Simulation summary

PBE0 gives trigonal BaSr$_{2}$O$_{3}$ in P$\bar{3}$m1, No. 164 a net magnetic moment μ of 0.0 μB per atom.

r2SCAN+U gives trigonal Sc$_{2}$MoO$_{6}$ in P321, No. 150 a net magnetic moment μ of 0.0 μB per atom.

r2SCAN0 gives Ca3Al2Si3O12 in Ia-3d a net magnetic moment μ of 0.0 μB per atom.

r2SCAN+U gives triclinic CuNiV$_{4}$O$_{12}$ in P$\bar{1}$, No. 2 a net magnetic moment μ of 0.0 μB per atom.

DFT (r2SCAN) predicts that Ti10Ge3As3 in P-62m has a net magnetic moment μ of 0.0 μB per atom.

DFT (r2SCAN) gives Sr3La2Ge3O12 in Ia-3d a net magnetic moment μ of 0.0 μB per atom.

HSEsol gives orthorhombic AgSbS in Pnma, No. 62 a net magnetic moment μ of 0.0 μB per atom.

DFT (r2SCAN) predicts that monoclinic Ba$_{3}$Hg$_{4}$Pb$_{7}$ in C2/m, No. 12 has a net magnetic moment μ of 0.0 μB per atom.

hybrid DFT (HSE06) predicts that monoclinic La$_{2}$SnTe in C2/c, No. 15 has a net magnetic moment μ of 0.0 μB per atom.

DFT (r2SCAN) gives tetragonal MgHgGe$_{2}$P$_{4}$ in I$\bar{4}$, No. 82 a net magnetic moment μ of 0.0 μB per atom.

r2SCAN0 gives monoclinic LuMoO$_{4}$ in P2/c, No. 13 a net magnetic moment μ of 0.0 μB per atom.

DFT (r2SCAN) gives orthorhombic Zr$_{3}$Ni$_{4}$Ge$_{4}$ in Immm, No. 71 a net magnetic moment μ of 0.0 μB per atom.

r2SCANh predicts that triclinic Sr$_{6}$Nb$_{2}$O$_{11}$ in P1, No. 1 has a net magnetic moment μ of 0.0 μB per atom.

DFT (r2SCAN) predicts that cubic MgZrPt$_{4}$ in F$\bar{4}$3m, No. 216 has a net magnetic moment μ of 0.0 μB per atom.

DFT (r2SCAN) predicts that hexagonal Y$_{2}$Rh$_{9}$B$_{6}$ in P6/mmm, No. 191 has a net magnetic moment μ of 0.0 μB per atom.

r2SCAN+rVV10 gives Zr$_{3}$AlC$_{2}$ MAX phase in P6$_{3}$/mmc, No. 194 a net magnetic moment μ of 0.0 μB per atom.

DFT (r2SCAN) predicts that rhombohedral Hf$_{3}$Co$_{8}$Cu in R3m, No. 160 has a net magnetic moment μ of 0.8 μB per atom.

r2SCAN+rVV10 predicts that La5In2 in Ibam (remark: the magnetic order is undecided) has a net magnetic moment μ of 0.0 μB per atom.

DFT (r2SCAN) predicts that tetragonal TbAgOS in P4/nmm, No. 129 (remark: 4f moments left out) has a net magnetic moment μ of 0.0 μB per atom.

r2SCANh gives rhombohedral Pb$_{4}$SnTe$_{5}$ in R$\bar{3}$m, No. 166 a net magnetic moment μ of 0.0 μB per atom.

hybrid DFT (HSE06) predicts that monoclinic LaCO in C2/m, No. 12 has a net magnetic moment μ of 0.0 μB per atom.

hybrid DFT (HSE06) gives trigonal MgAs$_{2}$O$_{6}$ in P$\bar{3}$1m, No. 162 a net magnetic moment μ of 0.0 μB per atom.

DFT (r2SCAN) predicts that tetragonal Mg$_{3}$Ag$_{4}$ in I4/mmm, No. 139 has a net magnetic moment μ of 0.0 μB per atom.

DFT (r2SCAN) gives Au$_{3}$Zn (R2) a net magnetic moment μ of 0.0 μB per atom.

DFT (r2SCAN) predicts that rhombohedral PaSc$_{3}$Ru$_{3}$ in R$\bar{3}$, No. 148 has a net magnetic moment μ of 0.0 μB per atom.

DFT (r2SCAN) gives tetragonal NdGaSb$_{2}$ in I$\bar{4}$2d, No. 122 (remark: 4f moments left out) a net magnetic moment μ of 0.0 μB per atom.

DFT (r2SCAN) predicts that cubic SrPt$_{6}$P$_{2}$ in Pa$\bar{3}$, No. 205 has a net magnetic moment μ of 0.0 μB per atom.

r2SCAN+U predicts that NiP4O11 in P21/c (remark: the magnetic order is undecided) has a net magnetic moment μ of 0.1 μB per atom.

r2SCAN+rVV10 predicts that CsRb2BP2 in C2/c has a net magnetic moment μ of 0.0 μB per atom.

HSEsol predicts that orthorhombic CsDyCdTe$_{3}$ in Cmcm, No. 63 (remark: 4f moments left out) has a net magnetic moment μ of 0.0 μB per atom.

DFT (PBEsol) gives orthorhombic Ru$_{5}$Si$_{3}$ in Pbam, No. 55 a net magnetic moment μ of 0.0 μB per atom.

DFT (r2SCAN) gives trigonal Sc$_{2}$MgIr$_{3}$ in P$\bar{3}$m1, No. 164 a net magnetic moment μ of 0.0 μB per atom.